{"compound": "Ga4CuAs3Se2", "space_group": "I-4m2", "system": "wavelength: 248", "method": "hybrid DFT (HSE06)", "refractive index at 248 nm on HSE06's bands": 3.25, "birefringence at 248 nm on HSE06's bands": 0.073}
{"compound": "ScSnS2", "space_group": "R-3m", "method": "r2SCAN+rVV10, for the best-conducting or the mean polarisation", "remark": "above a zero of ε1 at 1.95 eV that is too damped to count", "energy of the lowest plasmon for the best-conducting or the mean polarisation [eV]": 17.95}